Simulation summary

[r²SCAN+rVV10] clean W(110), bis(cyclopentadienyl)dimethylhafnium adsorbed on a full inhibitor layer of (dimethylamino)trimethylsilane (bound by SiMe3(NMe2) → SiC5H14N* + ½ H2; 2.0 per nm²), less one molecule per cell,, 1.48 nm² cell: nearest-neighbor distance from the molecule's C to surface W = 2.15 Å, z(Hf, precursor) − z(top heavy atom, undisturbed layer) = -0.5 Å, total Bader charge of the adsorbed molecule = -1.17 e